Calculated properties

Cs2Mn3S4 in No. 72, (001) surface, another cut by r²SCAN (remark: may be polar) -> γ_surf 0.93 J m-2
W2ReSi in No. 131 by r²SCAN -> enthalpy of formation 0.01 eV per atom